DFT results

Crystal & System & Functional & Remark & Energy above the ground-state defect configuration with -42m site symmetry [eV] & Mean bond distance between the zirconium atom and its first neighbours [angstrom] & Zr offset from the regular lattice position [angstrom] & Total spin moment per impurity [Bohr magnetons] \\
\hline
InP (space group F-43m) doped with 6.1×10²⁰ cm⁻³ Zr occupying 3.12% of the In sublattice & periodic array of neutral dopants, at the undoped r2SCAN+rVV10 lattice, a competing form, site symmetry -43m & r²SCAN & not checked against measurements & 0.04 & 2.543 & 0.00 & 0.93 \\